Calculated properties

OsAc<sub>2</sub>LiSe<sub>6</sub> in Fm-3m, no. 225 was studied in BEEF-vdW, where its formation energy per atom equals -0.98 eV atom⁻¹.